With DFT (r2SCAN), we obtain for a Zn atom (bonded to 3 O; 3.98 Å from the defect) at an O vacancy (charge +2; the missing O was bonded to 1 In, 1 Ga and 1 Zn; nearest metals In at 2.3 Å, Zn at 2.4 Å, Ga at 2.7 Å, Zn at 2.9 Å and Zn at 3.5 Å) in low-density amorphous InGaZnO4 (4.75 g/cm³) (remark: not checked against measurements; a learned potential made the glass; includes a lasting rearrangement of the glass; without the cell's charged background, about 0.2 eV higher per unit of positive charge; with the core hole its sign may differ) a Zn 1s binding energy shift without final-state effects, relative to the Zn average in the defect-free film of 0.31 eV and a ΔEB(Zn 1s, initial state) with respect to the same site in the defect-free cell of 0.08 eV.